clean monoclinic HfO2(001) slab, C atom (in CH3; bonded to 3 H, and to 2 Hf of the surface) of reacted AlMe2(OiPr) (split into C4H10AlO (on Hf and O) and CH3 (on Hf)), coverage 0.95 per nm²; r²SCAN ΔSCF on r²SCAN+rVV10 geometries (remark: not checked against measurements; the surface is metastable, as it has a lower form; other products may be lower); C 1s core-level shift with respect to C bound to 3 H and Al in gaseous dimethylaluminum isopropoxide -0.87 eV; initial-state part of the C 1s shift (relative to C bonded to 3 H and Al in gaseous AlMe2(OiPr)) 0.80 eV; final-state effect on the C 1s BE shift relative to C bonded to 3 H and Al in gaseous AlMe2(OiPr) -1.67 eV
α-cristobalite SiO2(101) with 4.9 single silanols per nm², C atom (in C6H18SbSi2Zn; bonded to 3 H and Si; one of 6 alike) of the adsorbed product of the step O-ZnCl* + Sb(SiMe3)3 → O-Zn(Sb(SiMe3)2)* + SiMe3Cl (earlier: ZnCl2 binds at O-H and loses Cl as HCl), coverage 0.61 per nm²; HSE06 ΔSCF on r²SCAN+rVV10 geometries (remark: not checked against measurements; the product may have lower forms; less sure, as electrons probably drifted into a level that the hole pulls down); core-level C 1s binding-energy shift (relative to C bonded to 3 H and Si in gaseous Sb(SiMe3)3) 0.08 eV
α-Al2O3 (0001) (hydroxylated, bridging OH: 15.3 nm⁻²), C atom (in C2H5Al; bonded to 2 H and Al) of the adsorbed product of the step O-AlMe2* + O → O-AlMe(CH2)* + OH (earlier: AlMe3 monomer binds at O-H and loses Me as CH4), coverage 0.73 per nm²; PBEsol ΔSCF on r²SCAN+rVV10 geometries (remark: not checked against measurements; the product may have lower forms; less sure, as electrons probably drifted into a level that the hole pulls down; about the mean of a spin-split line); ΔBE(C 1s) vs. C bonded to 3 H and Al in AlMe3(g) -1.67 eV